r2SCAN shifted to the HSE06 gap run on orthorhombic Na7O6P (space group Ibam, No. 72) finished: direct absorption edge (α = 1 μm⁻¹) = 3.12 eV, theoretical absorption onset energy minus bandgap = 0.15 eV, direct absorption edge (α = 10 μm⁻¹) = 4.75 eV, direct optical absorption coefficient α at λ = 589 nm = 0.00 per μm, ideal solar conversion efficiency of a 0.5 micron thick PV cell without phonon-assisted absorption = 3.0 %
r2SCAN run on orthorhombic GeRu2Sb (space group Pmc21, No. 26) finished: mean Bader atomic volume of ruthenium = 17.0 Å³, mean Bader atomic volume of germanium = 14.6 Å³, mean Bader atomic volume of antimony = 17.9 Å³
r2SCAN run on monoclinic LiNa2O4Rh (space group P2/m, No. 10) finished: effective mass of electrons along the crystallographic b axis = 6.0 m_0, m_e* at 5° from [101] = 22 m_0
r2SCAN run on Er2Cu2In (space group P4/mbm) finished: mean Bader atomic volume of erbium = 16.6 Å³, mean Bader atomic volume of copper = 20.1 Å³, mean Bader atomic volume of indium = 27.8 Å³
r2SCAN run on Pd5PtIn6 (space group Cmmm) finished: DOS at E_F with SOC = 0.29 per eV per atom
r2SCAN run on orthorhombic Al4IrPdSr2 (space group Amm2, No. 38) finished: shear modulus of elasticity = 36.5 GPa, Young's modulus = 91.3 GPa, negative ratio of transverse to axial strain = 0.25, mass per unit volume = 5.40 g/cm³, bulk modulus (K) = 57.6 GPa, Ranganathan–Ostoja-Starzewski anisotropy index = 0.84
r2SCAN run on orthorhombic HfPd2Si (space group Cmcm, No. 63) finished: shear modulus of elasticity = 73.2 GPa, Young's modulus = 194 GPa, negative ratio of transverse to axial strain = 0.33, mass per unit volume = 11 g/cm³, bulk modulus (K) = 187 GPa, Ranganathan–Ostoja-Starzewski anisotropy index = 0.50
r2SCAN+rVV10 run on monoclinic Br2Cl4K2Pu (space group C2/m, No. 12) finished: 300 K effective density of valence-band states N_V = 2e+20 cm⁻³, energy separation to the next valence band of the same spin = 0.23 eV, splitting between the highest spin-up and highest spin-down valence states = 0.70 eV
r2SCAN shifted to the HSE06 gap run on wurtsalt N2ZnZr finished: direct absorption edge (α = 1 μm⁻¹) = 3.94 eV, theoretical absorption onset energy minus bandgap = 0.73 eV, direct absorption edge (α = 10 μm⁻¹) = 4.03 eV, direct optical absorption coefficient α at λ = 589 nm = 0.00 per μm, ideal solar conversion efficiency of a 0.5 micron thick PV cell without phonon-assisted absorption = 0.0 %
r2SCAN+rVV10 shifted to the HSE06 gap run on monoclinic C8H5BrCl3N3 (space group P21/m, No. 11) finished: RI (long-wavelength limit) = 1.85, high-frequency dielectric constant = 3.41, RI at 589 nm = 1.91, Δn(λ → ∞) = 0.365, Δn at 589 nm = 0.433, Abbe number = 15
r2SCAN run on trigonal As2BaO8Pt (space group P-3, No. 147) finished: elastic stiffness constant C15 = -3.1 GPa
r2SCAN run on HfZr3N2 (space group P-3m1) finished: elastic stiffness constant C11 = 330 GPa, elastic stiffness constant C12 = 60.9 GPa, elastic stiffness constant C13 = 89.2 GPa, elastic stiffness constant C33 = 327 GPa, elastic stiffness constant C44 = 51.1 GPa, elastic stiffness constant C14 = 35.9 GPa